First-principles data

According to r2SCAN+rVV10, Pm-3m K3OI(100) on Fm-3m ZrO2(110) has an interface separation energy of 1.67 J/m2, a minimum interfacial distance of 2.05 angstrom and an interfacial dipole energy of -3.04 eV. According to r2SCAN+rVV10, P21/c ZrO2(11-1) on P21/c TaON(11-1) has an interface separation energy of 2.83 J/m2, a minimum interfacial distance of 2.01 angstrom and an interfacial dipole energy of -0.44 eV. According to r2SCAN+rVV10, P6₃/mmc WSe₂(0001) with an I4/mmm CaO₂(001) overlayer has an interface separation energy of 0.36 J/m2, a minimum interfacial distance of 2.96 angstrom and an interfacial dipole energy of -0.18 eV. At the r2SCAN+rVV10 level, I-4 Ni₃P(110) with a P4₂/mnm CoGa₃(100) overlayer shows an interface separation energy of 2.60 J/m2, a minimum interfacial distance of 2.31 angstrom and a contact potential difference Φ(CoGa₃) − Φ(Ni₃P) of -0.54 eV. At the r2SCAN+rVV10 level, P6₃mc MgTe(11-20) with a Fd-3m La₂Zr₂O₇(110) overlayer shows an interface separation energy of 0.63 J/m2, a minimum interfacial distance of 1.91 angstrom and an interfacial dipole energy of -1.42 eV. According to r2SCAN+rVV10, Fd-3m SrPd₂(100) with a Fm-3m Cu(100) overlayer has an interface separation energy of 2.63 J/m2, a minimum interfacial distance of 2.49 angstrom and a contact potential difference Φ(Cu) − Φ(SrPd₂) of 0.73 eV. At the r2SCAN+rVV10 level, R3m MoS₂(0001) with an I4₁/amd YSi₂(001) overlayer (remark: this method failed a lab check: work of separation) shows an interface separation energy of 0.35 J/m2. According to r2SCAN+rVV10, P-421c Pd4S(100) on Pbcn CaNb2O6(100) (remark: this method failed a lab check: work of separation) has an interface separation energy of 1.24 J/m2.